DFT results

| Compound | Symmetry | System | Theory | Remark | Result |
|---|---|---|---|---|---|
| cubic AuAl2 (gold dialuminide) | Fm-3m, No. 225 | He_i, He dissolved from He gas into its most stable position, adjacent to 8 Al and 6 Au | PBEsol on rescaled r2SCAN geometries | not checked against measurements | solution energy (without zero-point energy) 0.94 eV; solution energy (with zero-point energy from r2SCAN) 1.03 eV |
| film of SiO2 on (001) Si0.5Ge0.5 fully strained to Si | - | Si atom (bonded to 1 O at 1.68 Å, 1 Ge at 2.41 Å and 2 Si at 2.41 to 2.58 Å; 1.4 Å from the defect's centre; 0.4 Å into the Si0.5Ge0.5 from the interface) at an O vacancy (charge 0; 0.7 Å into the amorphous SiO2 from the interface) in a stack | HSE06 hybrid DFT | one small model of the interface; the alloy is an ordered stand-in | intrinsic-atomic-orbital (IAO) charge of Si (ground state) 0.54 e |
| β-Si3N4(10-10) slab capped with 4.5 NH2/nm² and 4.5 NH/nm² | - | etch step (*N)3Si(NH2) + HCl(g) → (*N)2SiCl(NH2) + *NH (HCl breaking the Si-N back bond), 1.32 nm² supercell | transition-state theory on r2SCAN+rVV10 | this method missed its lab check on barriers; a higher saddle may lie on the way; a proton is already shared or passed in the adsorbed state; the saddle covers only a later part of the step | log10 of the rate constant of crossing the barrier in s⁻¹ (from the adsorbed state, 25 °C) -25.4; log10 of the rate constant of crossing the barrier in s⁻¹ (from the adsorbed state, 250 °C) -9.1; log10 of the rate constant of crossing the barrier in s⁻¹ (from the adsorbed state, 600 °C) -0.4 |
| a-In-Ga-O (cation ratio In:Ga = 1:2) | - | Ga atom (neighbours O at 1.86, 1.91, 1.98, 2.00 and 2.14 Å; nearest metal Ga at 2.81 Å; 3.72 Å from the defect) at an O vacancy (charge +2; the missing O was bonded to 1 In and 2 Ga; nearest metals Ga at 1.8 Å, In at 2.1 Å, Ga at 2.6 Å, Ga at 3.2 Å and In at 3.3 Å) | LAK on r2SCAN geometries | such values missed their lab check; a learned potential made the glass; includes a lasting rearrangement of the glass | quadrupole coupling C_Q of ⁷¹Ga 13.4 MHz; field-gradient asymmetry η 0.47 |
| adsorbed Bi3 cluster on fully H-capped 4H-SiC(0001) (one Si–H bond per top-layer Si) | - | lowest-lying isomer found, unreacted with the support | r2SCAN+rVV10 | this method missed its lab check; rests on an intact structure that is metastable against reacting with the surface | binding energy per atom against isolated adatoms (positive if bound) 1.45 eV; energy to detach one atom as an isolated adatom 2.16 eV |
| surface reaction NH3_ads + Cl_ads → NH2_ads + HCl_ads on Al-terminated Ni2Al3(10-11) | - | - | harmonic transition-state theory on r2SCAN+rVV10//rev-vdW-DF2 | the same calculation in rev-vdW-DF2 missed its lab check on barriers; a lower minimum lies just before the saddle | log10 of the forward rate constant in s⁻¹ (200 °C, per site at unit coverages) -4.8; log10 of the forward rate constant in s⁻¹ (300 °C, per site at unit coverages) -1.9; log10 of the forward rate constant in s⁻¹ (400 °C, per site at unit coverages) 0.2 |
| clean c-TaN(100) with a distorted structure | - | N atom (bonded to 2 C and Zr, and to Ta of the surface; N-C 1.47 to 1.48 Å, N-Zr 2.18 Å, N-surface Ta 2.34 Å) of intact adsorbed Zr(NEtMe)4, at a coverage of 0.65/nm² | PBEsol ΔSCF on r2SCAN+rVV10 geometries | its lab check passed, but had no case like this; the thin slab distorts; the surface is metastable, as it has a lower form; the slab is probably too thin, so it may be 0.4 eV off; the hole is probably overscreened in this small cell | core-level N 1s binding energy (from the Fermi level, calibrated to one measured line) 399.60 eV; core-level N 1s binding-energy shift (relative to the substrate's own line) 0.96 eV |
| Mo(110) with no preadsorbed species | - | band of the bend of CH bonded to two C and three Mo (mixed with the bend of CH bonded to two C and two Mo; bend of CH bonded to two C, Mo and Pt; the highest in wavenumber of 4 such; 4 modes per cell) at the reacting site after the step Pt(MeCp)Me3 → Pt(MeCp)Me2* + Me*, 1.1 nm² supercell | rev-vdW-DF2 | such values missed their lab check in r2SCAN+rVV10; other bonds also changed, which the equation doesn't show; the product may have lower forms | harmonic wavenumber (intensity-weighted mean) 1138 cm-1 |
| clean α-Al2O3(0001) | - | Co atom (bonded to 5 C and Co, and to Al of the surface) of intact adsorbed dicobalt hexacarbonyl tert-butylacetylene, at a coverage of 0.73/nm² | r2SCAN+rVV10 | a bond of the surface opens | shortest bond length Co-C 1.75 Å; longest bond length Co-C 1.96 Å; bond length Co-Co 2.48 Å; bond length Co-Al (to the surface) 2.68 Å; height above the adsorbate-free surface's top heavy atom 3.0 Å |
| (100)-oriented LiF surface | - | reaction Li* + F* + 2 NMe3(g) → Li vacancy + LiF(NMe3)2(g) at a top Li atom (originally bonded to 5 F), surface unit cell of 1.18 nm² | r2SCAN+rVV10 | not checked against measurements | overall reaction energy per atom removed 2.50 eV |
| a-In-Ga-O (cation ratio In:Ga = 1:5) | - | O atom (bonded to 1 In and 2 Ga; 3.80 Å from the defect) at an O vacancy holding one H (charge -1; as H on metal; the missing O was bonded to 1 In and 2 Ga; nearest metals Ga at 1.8 Å, In at 2.1 Å, Ga at 2.1 Å, Ga at 3.4 Å and Ga at 3.6 Å) | HSE06 on r2SCAN geometries | such values missed their lab check; a learned potential made the glass; metals trap two of the electrons, and in HSE06 such forms are almost never as stable as charge +1 | quadrupole coupling C_Q of ¹⁷O 5.53 MHz |
| GaP (gallium monophosphide) | - | Si_Ga–Si_Ga center, charge +1, spin 1/2, about C2v symmetry, nucleus: Si with 4 P at 2.28 to 2.31 Å, part of the defect and with the most spin, mean of 2 alike | HSE06 hybrid DFT | the isotropic part lacks core polarization | isotropic ²⁹Si hyperfine coupling a -341 MHz; axial ²⁹Si hyperfine coupling b (A∥ = a + 2b) -12.6 MHz |